Simulation summary

[r2SCAN] ordered MgSn0.5Si0.5N2 (Pmn2_1): bulk modulus B_0 = 158 GPa
[r2SCAN] SrErZn4 (P6/mmm): bulk modulus B_0 = 54 GPa
[r2SCAN+rVV10] BSe (R-3m): bulk modulus B_0 = 51 GPa
[r2SCAN] Sc2Hf2N3 (C2/m): bulk modulus B_0 = 190 GPa